DFT results

Calculations on a free-standing (011) slab of polar orthorhombic (Pca21) HfO$_{2}$ with 12 cation layers (P along [001], double-sided H$_{2}$O adsorption (3 per face) with 1 H⁺ removed at P+ and re-adsorbed at P−, all per 37 Å² cell) with LDA on r²SCAN+rVV10 geometries (remark: not checked against measurements) yield a γ$_{surf}$ (mean of both faces, relative to the crystal and free H2O at 0 K) of -0.51 J m-2, a formation energy relative to monoclinic P21/c bulk and gas-phase H$_{2}$O at 0 K of -50.2 meV per cation, an E$_{rel}$ of the parent crystal (reference: bulk monoclinic P21/c) of 48.6 meV per cation and a H$_{2}$O adsorption energy per cell relative to the bare film (negative = favorable) of -12.787 eV.